First-principles data

r2SCAN gives a defect pair of the H interstitial and Y substituting for Hf (H_i–Y_Hf) in polar orthorhombic hafnium(IV) oxide (space group Pca21) (charge 0, C1 symmetry, atom: the defect's H, with 1 O and 2 Hf as neighbours) a distance H···O (to the nearest acceptor that the O-H faces) of 1.95 Å, a distance O···O (to the nearest acceptor that the O-H faces) of 2.66 Å and an angle O-H···O (to the nearest acceptor that the O-H faces) of 128 degrees.